formula  symmetry  system  functional  remark  ΔEf [eV atom⁻¹]  measured
PbSc2ZrO6  I-42m  -  PBEsol  -  -2.9  -
WSe3  P4/nmm  -  revPBE  doubtful: it includes the strain energy of another functional's geometry  0.1  -
Co2PAsSe6  Cm  -  PBE  doubtful: it includes the strain energy of another functional's geometry  -0.2  -
Sn2Si3Ge5  I-4m2  -  WC  -  0.1  -
NaBiHf2O6  P4mm  -  PBEsol  -  -2.7  -
AuInSe2  P3m1  -  LDA  -  -0.2  -
brookite TiO2  Pbca  -  PBEsol  -  -3.2  formation enthalpy -941.8 kJ/mol (brookite, 298 K)
CuScO2  P4/mmm  -  MACE-MPA-0 (machine-learned potential)  -  -2.0  -
Ge5SiN8  F-43m  -  LDA  -  -0.6  -
ZrTiV2Si4  Pmmm  -  r2SCAN  doubtful: it includes the strain energy of another functional's geometry  -0.4  -
LuAlO3  I4/mcm  -  PBE  -  -3.2  -
Sr2PbTiO6  Fm-3m  -  SevenNet-l3i5 (machine-learned potential)  -  -2.4  -
Mn2Fe2N  Pmma  -  PBEsol  doubtful  -0.1  -
MgCuO2  Pmn21  -  LDA  doubtful: it includes the strain energy of another functional's geometry  -1.7  -
Ga2AlBN4  Cm  -  PBE  doubtful: it includes the strain energy of another functional's geometry  -0.2  -
PtTa4C4Sn  P3m1  -  AM05  doubtful: it includes the strain energy of another functional's geometry  0.2  -
BiSb3Se2Te4  R3m  -  PBE+D3(BJ)  -  -0.2  -
Sn2Mg3As2O2  I4/mmm  -  PBE  doubtful: it includes the strain energy of another functional's geometry  -0.9  -
SrAgSF  P4/nmm  -  PBEsol  -  -2.1  -
KLaZr2O6  I-42m  -  PBEsol+D3(BJ)  -  -3.3  -
In3GaN3Sb  Pm  -  PBEsol  -  0.1  -
Ga4Sb3As  P3m1  -  PBE+D2  doubtful: it includes the strain energy of another functional's geometry  -0.1  -
Sr2TiSnO6  Fm-3m  -  RPBE  doubtful: it includes the strain energy of another functional's geometry  -2.5  -
CrMoCSi  R3m  -  SevenNet-l3i5 (machine-learned potential)  -  -0.2  -
PbSi2Ge3  P3m1  -  PBEsol  -  0.2  -
RbCeOSe  Pmm2  -  PBEsol  -  -1.8  -
Hf2GeSn  R3m  -  PET-OMat-S (machine-learned potential)  -  0.1  -
InRuSn4  I4/mcm  -  SevenNet-l3i5 (machine-learned potential)  -  -0.1  -
Ba2HfMnO6  P4/mmm  -  PBE  not the ground state  -2.7  -
Sr2SnZrO6  Amm2  -  PBE  -  -2.7  -
La3Pt2  R-3  -  PBEsol  -  -0.9  -
V2Sn2S7Se  Cm  ferromagnetic  revPBE  doubtful: it includes the strain energy of another functional's geometry  -0.5  -